[MACE-MPA-0 (machine-learned potential)] La4Co2Cu in R-3m: lowest zone-center optical phonon frequency (negative if imaginary) = 28.88 cm^-1
[Stillinger-Weber (force field)] Cd8SeS3Te4 in No. 5: lowest zone-center optical phonon frequency (negative if imaginary) = 62.19 cm^-1
[PET-OMat-S (machine-learned potential)] Ba2ZnAg3Sn4 in P-4m2: lowest zone-center optical phonon frequency (negative if imaginary) = 18.51 cm^-1
[MACE-MPA-0 (machine-learned potential)] Pb3HgSe2Te2 in No. 65: lowest zone-center optical phonon frequency (negative if imaginary) = -35.39 cm^-1
[LDA] CuAgCo2 in No. 99: lowest zone-center optical phonon frequency (negative if imaginary) = 109.9 cm^-1
[PBEsol] Hg4S3Te in No. 6: lowest zone-center optical phonon frequency (negative if imaginary) = 10.31 cm^-1
[LDA] ZnCd2S2Te in No. 156: lowest zone-center optical phonon frequency (negative if imaginary) = 26.98 cm^-1
[PET-OMAD-S (machine-learned potential)] HfMoSn2S8 in C2/m: lowest zone-center optical phonon frequency (negative if imaginary) = 17.58 cm^-1
[r2SCAN+D3(BJ)] C18H10Te4 in No. 2: lowest zone-center optical phonon frequency (negative if imaginary) = 29.20 cm^-1
[MACE-MPA-0 (machine-learned potential)] CdHgZnS3 in P3m1: lowest zone-center optical phonon frequency (negative if imaginary) = 28.88 cm^-1
[SevenNet-l3i5 (machine-learned potential)] Al4GaCe2Si in No. 38 (remark: doubtful: it relaxed to a cell whose proportions differ from the given one's by over 8%): lowest zone-center optical phonon frequency (negative if imaginary) = 80.90 cm^-1
[PET-OMat-S (machine-learned potential)] Sc4AlN5 in No. 166: lowest zone-center optical phonon frequency (negative if imaginary) = 119.5 cm^-1
[SevenNet-l3i5 (machine-learned potential)] ZrTi5WN7 in No. 160: lowest zone-center optical phonon frequency (negative if imaginary) = 52.19 cm^-1
[PBEsol] Li4SrGe3 in No. 123: lowest zone-center optical phonon frequency (negative if imaginary) = 82.52 cm^-1
[MACE-MPA-0 (machine-learned potential)] Sc4SrCdO8 in No. 162: lowest zone-center optical phonon frequency (negative if imaginary) = -115.1 cm^-1
[MACE-MPA-0 (machine-learned potential)] AuLuP2 in No. 129: lowest zone-center optical phonon frequency (negative if imaginary) = -247.2 cm^-1